First-principles data

r2SCAN+rVV10 predicts that Pb2SnSSe2 [P-3m1] (remark: doubtful: the gap is so narrow that the bands may be inverted) has an effective mass of electrons of 0.12 mₑ.
PBEsol gives a (10-10) film of Ca3RhIn3Ge2 (about 13 Å thick (on the ordered crystal's own axes), with Sr for the outermost Ca) an electronic DOS in a window of about ±0.2 eV centered on the Fermi energy of 0.658 states/eV per atom.
HSE06 gives the (010) face of YGe2NbO6 [Amm2, no. 38] (t_film = 12.4 Å) a calculated energy band gap of 3.8 eV.
PBEsol gives a Pt_In center in indium gallium zinc oxide [R3m, no. 160] (on 1 of 4 sublattice sites) (remark: doubtful) a net spin magnetization integrated over the cell of 0.156 μ_B and a maximum local spin moment of 0.076 μ_B.
M05 predicts that Se substituting for Te in ScAgTe2 [P-3m1] (25% Se) has a calculated max. energy gap near EF of 1.564 eV and a calculated energy gap between occupied and unoccupied states of 1.564 eV.
LDA predicts that the (11-20) face of intermetallic Ba2Rh2Zn [R-3m, no. 166] (t_film = 6.7 Å) has a work function Φ of 1.7 eV.
HSE06 gives the (11-20) face of intermetallic Co2AgAl [P3m1, no. 156] (t_film = 4.0 Å) a total magnetic moment per atom of 1.0 Bohr magnetons per atom.
optB86b-vdW predicts that intermetallic V2Al3 [P4/m, no. 83] has an electronic DOS in a window of about ±0.2 eV centered on the Fermi energy of 0.712 states/eV per atom.
LDA predicts that intermetallic Sc2AuAg3 [P4mm, no. 99] has an electronic DOS in a window of about ±0.4 eV centered on the Fermi energy of 0.415 states/eV per atom.
PBEsol gives a neutral V_Co center in C15 YbCo2 (supercell of 24 atoms) (remark: doubtful) an electronic DOS in a window of about ±0.4 eV centered on the Fermi energy of 2.961 states/eV per atom and a net spin magnetization integrated over the cell of 19.75 μ_B.
PBEsol gives V substituting for Pt (4-fold site) in Pt2Si [P31m] (1 in 18) (remark: doubtful: a reported test of magnetic order or of stability may not show what is said of it) an energy of substitution of 1.1 eV.
r2SCAN predicts that hafnium nickel aluminum antimonide (Hf2Ni2AlSb) [I-42d, no. 122] has a bulk modulus B of 139 GPa.